First-principles data

Compound, Space group, Method, Calculated band gap with spin-orbit coupling [eV]
Sn2Te3, R-3m, HSE, 0.00
Ca3Pd2Sn4, C2/m, r²SCAN, 0.00
Ce6PuO12, R-3, r2SCAN+U, 0.00
BiNiON, P4/nmm, HSE, 0.00